DFT results

- Sr3Sc2O5Br2 (I4/mmm): r2SCAN+rVV10 bulk modulus 65 GPa
- TiNiCuIn (F-43m): r2SCAN meta-GGA bulk modulus 150 GPa
- NaClF2 (C2/m): r2SCAN meta-GGA bulk modulus 28 GPa
- ZrNiAs (Pnma): r2SCAN meta-GGA bulk modulus 171 GPa
- LuOs2IrB2 (Cmmm), no spin: r2SCAN meta-GGA bulk modulus 276 GPa
- Lu3BBi (Pm-3m): r2SCAN meta-GGA bulk modulus 71 GPa
- HgPt2S3 (P-3m1): r2SCAN meta-GGA bulk modulus 70 GPa
- Eu2BeSi3 (Fmmm): r2SCAN meta-GGA bulk modulus 71 GPa
- Ca3BN3 (P4/mmm): r2SCAN meta-GGA bulk modulus 88 GPa
- RbAg4Sb2 (R-3m): r2SCAN meta-GGA bulk modulus 39 GPa
- Ti(HF2)F2 (C2/m): r2SCAN meta-GGA bulk modulus 33 GPa
- CaOs4B4 (P42/n): DFT (PBE) bulk modulus 242 GPa
- Y2Pd3Te3 (Imm2): r2SCAN+rVV10 bulk modulus 74 GPa
- VMnGe2 (P2_1): r2SCAN meta-GGA bulk modulus 106 GPa
- BaNbO2(OH)3 (P1): r2SCAN+rVV10 bulk modulus 63 GPa
- SeO2 (Pbcm): r2SCAN+rVV10 bulk modulus 31 GPa
- V6IrSb (Pm-3): r2SCAN meta-GGA bulk modulus 213 GPa
- FeNbO4 (P-421m): r2SCAN+U bulk modulus 213 GPa
- YMg2Pd3 (P-3m1): r2SCAN meta-GGA bulk modulus 97 GPa
- Heusler Cu2TiIn (Fm-3m): r2SCAN meta-GGA bulk modulus 135 GPa
- cesium hexafluorostannate(IV) (P-3m1): r2SCAN+rVV10 bulk modulus 30 GPa
- NaLaTe4 (P4/nbm): r2SCAN meta-GGA bulk modulus 29 GPa
- Th3Ge2 (P4/mbm): r2SCAN meta-GGA bulk modulus 87 GPa
- LiAgB2O4 (I-4): r2SCAN+rVV10 bulk modulus 190 GPa